optB88-vdW on rev-vdW-DF2 geometries predicts that an ordered monolayer of the thiol C12H26S (R-SH → RS* + H*, R = dodecyl, H* on a surface anion) on pristine (001) facet of monoclinic-phase HfO2 (remark: not checked against measurements; a small difference, which magnifies errors; at one density or more, includes a rearrangement of the surface) has a reaction energy per added molecule (on going from 2.53 to 3.79 per nm², negative if favourable) of -3.0 eV.
transition-state theory on r²SCAN+rVV10 predicts that the reaction Si-C + HF → Si-F + H-C of one molecule with one Si-C bond in amorphous Si40C44H60 (SiC:H, [H] = 42 at.%) (at one 1.89 Å bond picked as typical, with the attacked Si bonded to 4 C, and the leaving C to 2 H and 2 Si at angles of 105°, 107° and 115° to the bond) (remark: not checked against measurements; the glass is a bond-switching model; the highest of 2 saddles; a higher saddle may lie on the way; no tunnelling or back reaction) has a log10 of the prefactor in s⁻¹ (including the zero-point term, 900 °C) of 12.2.
HSE06 ΔSCF on r²SCAN geometries predicts that an O atom (of a hydroxyl; neighbours Ga at 1.89 Å (which has 3 O), In at 2.13 Å (6 O); H at 1.008 Å; 1.01 Å from the defect) at an O vacancy holding two H (charge +2; as one H on metal and a hydroxyl; the missing O was bonded to 2 In, 1 Ga and 1 Zn; nearest metals Ga at 1.9 Å, Zn at 2.4 Å, In at 2.7 Å, In at 3.0 Å and In at 3.7 Å) in In-Ga-Zn oxide (amorphous, 3:2:1 metal atomic ratio) (remark: a learned potential made the glass; without the cell's charged background, about 0.2 eV higher per unit of positive charge) has a core-level O 1s binding-energy shift (relative to its element's mean in the defect-free film) of 1.58 eV.
ωB97M-V//r²SCAN+rVV10 gives SiH3(NiPr2) adsorbed on bare Si(100), with buckled dimers (p(2×2)) (coverage 0.85 per nm², intact) (remark: the same calculation in r2SCAN+rVV10 missed its lab check; at best metastable, as a reacted form is lower in r2SCAN+rVV10) an adsorption energy (negative if bound) of -1.24 eV.
PBE0-D3(BJ)//ωB97X-D3(BJ) predicts that the gas-phase dissociation GeMe2F → GeMe2 + F (remark: not checked against measurements; a structure keeps a stray imaginary mode) has a bond dissociation energy at 0 K of 4.35 eV.
LDA on r²SCAN+rVV10 geometries gives a freestanding Hf0.5Zr0.5O2 membrane with (111) faces and 2 cation layers, derived from the monoclinic P21/c polymorph (Hf and Zr in alternate planes, with 4 × (O replaced by 2 F) on each face per 49 Å² cell) (remark: not checked against measurements; it may have no barrier to the lower form; only metastable) a surface energy (mean of both faces, relative to the crystal and free HF and H2O at 0 K) of -0.83 J/m2, an energy relative to the bulk monoclinic (P21/c) phase and free HF and H2O at 0 K of -631.9 meV per cation, an energy change from the bare film (per O replaced by 2 F, taking up HF and giving off H2O, negative if favorable) of -1.819 eV and a magnitude of the difference between its faces' vacuum levels of 0.03 eV.
scalar-relativistic r²SCAN predicts that the sulfur–ruthenium neutral-atom pair in isolation (lowest electronic state found, spin-unrestricted) has an expectation value of S² (1.2 Å apart) of 2.01, an expectation value of S² (1.3 Å apart) of 0.00, an expectation value of S² (1.4 Å apart) of 0.00, an expectation value of S² (1.5 Å apart) of 0.00, an expectation value of S² (1.6 Å apart) of 6.01 and an expectation value of S² (1.8 Å apart) of 6.01.
r²SCAN+rVV10 gives charge-compensated Al/Gd co-doped polar orthorhombic HfO2 (Pca2_1) with Al on 3.12% and Gd on 3.12% of cation sites and vacancies on 1.56% of O sites (stress-free, one quasi-random Hf30AlGdO63 cell) a mean Bader charge of Al of 2.57 e, a mean Bader charge of Hf of 2.73 e, a mean Bader charge of Gd of 2.21 e and a mean Bader charge of O of -1.38 e.